formula & space group & system & theory & formation energy per atom [eV/atom] & experiment \\
\hline
In2AsN & P21 & - & r2SCAN+rVV10 & -0.17 & - \\
CaCeMnFeO6 & P21 & - & DFT (r2SCAN) & -2.72 & - \\
LaYCrO$_{6}$ & P$\bar{1}$, triclinic & - & DFT (r2SCAN) & -3.05 & - \\
HfInGa$_{2}$ & I4/mmm, tetragonal & - & DFT (r2SCAN) & -0.21 & - \\
MgMn$_{2}$Te$_{3}$ & Cmc2$_{1}$, orthorhombic & - & r2SCAN+rVV10 & -0.70 & - \\
ZnTiN$_{2}$ & P2$_{1}$/c, monoclinic & without spin polarization & DFT (r2SCAN) & -1.05 & - \\
spinel Co$_{3}$S$_{4}$ & - & - & DFT (r2SCAN) & -0.54 & formation enthalpy = -359 kJ/mol, or -0.5315 eV/atom (cubic, 298 K) \\
BiB4N4 & R-3m & - & vdW-DF3-opt2 & -1.15 & - \\
La$_{2}$CuTi$_{2}$O$_{8}$ & Pc, monoclinic & - & hybrid DFT (HSE06) & -2.92 & - \\
InTiO & P$\bar{1}$, triclinic & - & DFT (r2SCAN) & -1.82 & - \\
ScSbS3 & R3c & - & r2SCAN+rVV10 & -1.20 & - \\
Rh$_{2}$GeS$_{5}$ & P$\bar{6}$m2, hexagonal & - & r2SCAN+rVV10 & -0.29 & - \\
Cu$_{5}$AlO$_{4}$ & R$\bar{3}$m, rhombohedral & - & DFT (r2SCAN) & -1.17 & - \\
Sr$_{2}$Fe$_{3}$RuSi$_{4}$ & P1, triclinic & - & DFT (r2SCAN) & -0.37 & - \\
SrCu4O3 & Cm & - & DFT (r2SCAN) & -1.12 & - \\
Fe$_{2}$O(AsO$_{4}$) & C2/c, monoclinic & - & r2SCAN+U & -1.56 & - \\